First-principles data

When Mg incorporated on the Mn sublattice (Mg_Mn) in Pd5MnS in P4/mmm (1 in 4) is calculated with r²SCAN+rVV10, the substitution energy E_sub is -0.6 eV.

We ran PBEsol on Os4SiGe3 in R3 and found that its Hill-averaged Poisson ratio is 0.340, its isotropic aggregate VP is 4.636 km s⁻¹, its transverse acoustic velocity vT in polycrystalline form is 2.284 km s⁻¹ and its θD from elastic constants is 314.5 K.

When InNbTi2 in Cmcm is calculated with r2SCAN, the mean atomic volume is 18 A^3/atom.

We ran PBEsol on a neutral Sr vacancy (site 1 of 2) in Sr3LaTaAl3O12 in Amm2 (40-atom cell, from the pure elements) and found that its formation enthalpy is 8.8 eV.

We ran SevenNet-l3i5 (machine-learned potential) on AuIr2Ta2 in P4/mbm and found that its polycrystalline shear modulus in the Voigt-Reuss-Hill approximation is 39.51 GPa, its E_Hill is 112.1 GPa, its C11 is 249.0 GPa, its C12 is 215.5 GPa, its C13 is 212.6 GPa and its C33 is 290.5 GPa.

We ran PET-OMat-S (machine-learned potential) on Al2Hf6N in Fm-3m and found that its polycrystalline shear modulus in the Voigt-Reuss-Hill approximation is 55.58 GPa, its E_Hill is 146.3 GPa, its C11 is 180.7 GPa, its C12 is 108.2 GPa, its C44 is 73.97 GPa and its Hill-averaged Poisson ratio is 0.316.

We ran PBEsol on the (11-20) face of TaHf2VC4 in R-3m (7.9 Å film) and found that its density of electronic states g(E) within roughly 0.2 eV on either side of the Fermi level is 0.300 states/eV per atom.

When AlLa5Mg4 in P4/mmm is calculated with HSE12s, the density of electronic states g(E) within roughly 0.2 eV on either side of the Fermi level is 0.886 states/eV per atom.

When a neutral Nb vacancy (Vac_Nb) in NbTa2VC4 in I-4m2 (32-atom cell, from the pure elements) is calculated with PBEsol, the formation enthalpy is 5.0 eV.

We ran r2SCAN on the (010) face of SnPb4S4Se in Cm (4.2 Å film) and found that its electron affinity is 3.1 eV.

We ran PBEsol on the (010) face of FeSrO2Cl in C2/m (7.8 Å film) (remark: not the ground state) and found that its maximum spin magnetic moment on a single atom is 3.414 Bohr magnetons.

We ran PET-OMAD-S (machine-learned potential) on a neutral La vacancy (V_La) in LaCaBa in P4/nmm (24-atom cell, from the pure elements) (remark: doubtful: it relaxed to a cell whose proportions differ from the given one's by over 8%) and found that its formation enthalpy is 0.8 eV.

When the (11-20) face of InTi2 in P6_3/mmc (7.0 Å film) is calculated with r2SCAN, the specific surface energy is 1.7 J m-2.

When the (10-10) face of SnPd2Sc in P6_3/mmc (7.7 Å film) is calculated with PBEsol, the specific surface energy is 1.7 J m-2.

We ran LDA on the (100) surface of VSiSb in P4/nmm (8.8 Å film) (remark: doubtful: it includes the strain energy of another functional's geometry) and found that its specific surface energy is 1.9 J m-2.

When the (001) surface of Bi2SO6 in C2/c (7.8 Å film) is calculated with r2SCAN, the specific surface energy is 0.4 J m-2.